{"formula": "tetragonal yttrium bismuth oxide (YBiO4)", "sg": "I4_1/amd", "case": "-0.8% isotropic strain within the (001) plane", "xc": "DFT-r2SCAN", "energy relative to the unstrained structure [meV per atom]": 1.425, "mean in-plane normal stress in the tension-positive convention [GPa]": -1.582}